Computed values

PBEsol gives a (100) thin film of InSb (around 12 Å in thickness) a DOS near EF (about ±0.2 eV) of 0.403 states/eV per atom.
r²SCAN predicts that a (110) thin film of Ra (roughly 11 Å in thickness, outermost Ra sites occupied by Hf) has a DOS near EF (about ±0.2 eV) of 1.895 states/eV per atom.
rev-vdW-DF2 predicts that a (001)-oriented delta′-Ti2N surface [I41/amd, #141] (4.4 Å thick) has a DOS near EF (about ±0.2 eV) of 0.558 states/eV per atom.
PBEsol predicts that the (001) surface of Ba2CuO3 [Immm] (19.4 Å film) (remark: doubtful) has a DOS near EF (about ±0.2 eV) of 0.112 states/eV per atom.
PBEsol gives a (010)-oriented orthorhombic W2VCN2 surface [Amm2, #38] (5.7 Å thick) a DOS near EF (about ±0.2 eV) of 0.609 states/eV per atom.
PBEsol gives the (100) surface of SrPd2Ge2 [I4/mmm] (8.7 Å film) a DOS near EF (about ±0.2 eV) of 0.581 states/eV per atom.
PBEsol predicts that a (111)-oriented L12 MnNi3 surface (8.1 Å thick) has a DOS near EF (about ±0.2 eV) of 1.161 states/eV per atom, a degree of spin polarisation around EF of -19.39 % and a largest local magnetic moment (spin contribution) of 3.420 μ_B.
PBEsol predicts that rhombohedral Si2CGe [R3m, #160] has a DOS near EF (about ±0.2 eV) of 0.192 states/eV per atom.
RPBE gives a (11-20)-oriented rhombohedral Ti2CO surface [R-3m, #166] (9.0 Å thick) a DOS near EF (about ±0.2 eV) of 0.354 states/eV per atom.
r²SCAN predicts that the (001) surface of rock-salt ZrN [Fm-3m] (6.8 Å film) has a DOS near EF (about ±0.2 eV) of 0.317 states/eV per atom.
PBE+D3 gives a (001)-oriented FeB-type LaSi surface [Pnma, #62] (5.9 Å thick) a DOS near EF (about ±0.2 eV) of 0.819 states/eV per atom.
SCC-DFTB (tight binding) predicts that the (10-11) surface of Ag [R-3m] (12.3 Å film) has a DOS near EF (about ±0.2 eV) of 0.331 states/eV per atom.
PBEsol predicts that rhombohedral FeNi [R-3m, #166] has a DOS near EF (about ±0.2 eV) of 0.895 states/eV per atom, an average electron speed at the Fermi level of 3.508 10⁵ m/s, a degree of spin polarisation around EF of -48.99 % and a largest local magnetic moment (spin contribution) of 2.441 μ_B. When Fe0.5Ni0.5 (alloy, Fm-3m) is measured, the ordered moment is 2.6 μB (for Fe, neutron diffraction and magnetometry).
LDA gives a (010)-oriented orthorhombic NiPtSi2 surface [Pmn21, #31] (5.4 Å thick) a DOS near EF (about ±0.2 eV) of 0.624 states/eV per atom.
PBE predicts that a (001)-oriented CrB-type VB surface (7.4 Å thick) has a DOS near EF (about ±0.2 eV) of 0.431 states/eV per atom.
PBEsol gives a (001)-oriented C11b NbSi2 surface [I4/mmm, #139] (12.2 Å thick) a DOS near EF (about ±0.2 eV) of 0.358 states/eV per atom.
r²SCAN predicts that a (100)-oriented tetragonal PtBaSi3 surface [I4mm, #107] (6.6 Å thick) has a DOS near EF (about ±0.2 eV) of 0.449 states/eV per atom.
r²SCAN predicts that a (010)-oriented orthorhombic ReThB4 surface [Cmmm, #65] (9.5 Å thick) has a DOS near EF (about ±0.2 eV) of 0.372 states/eV per atom.
PBE predicts that a two-dimensional structure of monoclinic SnZrSe4 [P2/m, #10] (3-layer-thick film) has a DOS near EF (about ±0.2 eV) of 0.244 states/eV per atom.
PBEsol predicts that a (010) film of FeNiB2 (about 9 Å thick (on the ordered crystal's own axes), with Mn for the outermost Fe) has a DOS near EF (about ±0.2 eV) of 0.445 states/eV per atom, a degree of spin polarisation around EF of -15.61 % and a largest local magnetic moment (spin contribution) of 1.832 μ_B.
AM05 gives a (001)-oriented monoclinic Rh3Te4 surface [C2/m, #12] (5.9 Å thick) a DOS near EF (about ±0.2 eV) of 0.876 states/eV per atom.
PBE+D3(BJ) gives a two-dimensional structure of hexagonal NbOSe [P63mc, #186] (1-layer-thick film) a DOS near EF (about ±0.2 eV) of 1.217 states/eV per atom.
r2SCAN+rVV10 predicts that D03-ordered CoFe3 has a DOS near EF (about ±0.2 eV) of 0.396 states/eV per atom, an average electron speed at the Fermi level of 5.486 10⁵ m/s, a degree of spin polarisation around EF of -36.23 % and a largest local magnetic moment (spin contribution) of 2.805 μ_B.
PBE gives a (010)-oriented orthorhombic MnNb surface [Cmmm, #65] (4.5 Å thick) a DOS near EF (about ±0.2 eV) of 1.120 states/eV per atom, a degree of spin polarisation around EF of -34.07 % and a largest local magnetic moment (spin contribution) of 1.228 μ_B.
LDA gives a sheet of 1T-CrTe2 [P-3m1] (1 layer) a DOS near EF (about ±0.2 eV) of 0.641 states/eV per atom, a degree of spin polarisation around EF of 68.29 % and a largest local magnetic moment (spin contribution) of 3.140 μ_B.
PBE gives a (100)-oriented tetragonal Al4Ba surface [I4/mmm, #139] (18.1 Å thick) (remark: doubtful) a DOS near EF (about ±0.2 eV) of 0.310 states/eV per atom.
PBEsol predicts that tetragonal Cu2SrAs2 [I4/mmm, #139] has a DOS near EF (about ±0.2 eV) of 0.384 states/eV per atom.
WC predicts that a two-dimensional structure of 2H-TaS2 (1-layer-thick film) has a DOS near EF (about ±0.2 eV) of 0.744 states/eV per atom.
r²SCAN predicts that TiMo [Cmmm] has a DOS near EF (about ±0.2 eV) of 1.091 states/eV per atom and an average electron speed at the Fermi level of 4.744 10⁵ m/s.
PBEsol predicts that the (010) surface of Ti2CSi [Pmc21] (9.4 Å film) has a DOS near EF (about ±0.2 eV) of 0.620 states/eV per atom.
PBEsol gives a (100)-oriented tetragonal Cu2NiCo surface [I-4m2, #119] (5.3 Å thick) a DOS near EF (about ±0.2 eV) of 1.286 states/eV per atom, a degree of spin polarisation around EF of -73.32 % and a largest local magnetic moment (spin contribution) of 1.828 μ_B.
PBE gives the (11-20) face of niccolite (NiAs) (11.0 Å thick) a DOS near EF (about ±0.2 eV) of 0.631 states/eV per atom.